K2SiC23N(PF6)F6 (P1) by r2SCAN+rVV10 => computed band gap 0.2 eV
ScAlNb2Te6 (Pmn21) by r2SCAN+rVV10 => computed band gap 0.0 eV
PtIn2Te5 (Pmma) by r2SCAN+rVV10 => computed band gap 0.0 eV
GaTi2SbO8 (Immm) by r2SCANh => computed band gap 3.0 eV
HfMnSiH (P4/nmm) by r2SCAN meta-GGA => computed band gap 0.0 eV
La6VN (P-1) by r2SCAN meta-GGA => computed band gap 0.0 eV
wadeite-type K2TiSi3O9 by an optimally tuned hybrid => computed band gap 6.8 eV
MgCd2ZnTe4 (I-4) by HSE06 hybrid DFT => computed band gap 2.1 eV
FeS (R-3m) by r2SCAN+rVV10 => computed band gap 0.0 eV [expt.: FeS (phase not stated): band gap = 0.1 eV]
CuIn2Si2N5 (Cmc21) by r2SCAN+rVV10 => computed band gap 1.4 eV
SbSI (Pnma) by HSE06 hybrid DFT => computed band gap 2.3 eV [expt.: optical gap = 1.95 eV (paraelectric, 300 K, optical absorption edge)]
Zn2Fe2Tc2O9 (P-3c1) by HSE06 hybrid DFT => computed band gap 2.6 eV